Simulation summary

Formula & Symmetry & System & Theory & Surface energy [J/m2] \\
\hline
CaPt6B2 (calcium platinum boride) & P6/mmm, hexagonal & (10-11)-oriented surface, 14.4 Å film & DFT (PBEsol) & 1.84 \\
Ba-Al compound Ba2Al & P-62m, hexagonal & (10-10)-oriented surface, 15.2 Å film & DFT (PBEsol) & 0.44 \\
Nb4InC2Se(11-20) surface & P-6m2, hexagonal & 8.1 Å film & PET-OMAD-S (machine-learned potential) & 2.13 \\
Al3AsSb2(100) surface & I-4m2, tetragonal & 8.5 Å film & r2SCAN meta-GGA & 0.67 \\